At the MACE-MPA-0 (machine-learned potential) level, ZrRuFeSn (space group F-43m) shows a G_VRH of 86.17 GPa, a Hill-averaged Young's modulus of 222.8 GPa, an elastic stiffness c11 of 260.0 GPa, an elastic stiffness c12 of 138.8 GPa, an elastic stiffness c44 of 109.1 GPa and an isotropic Poisson ratio (VRH) of 0.293.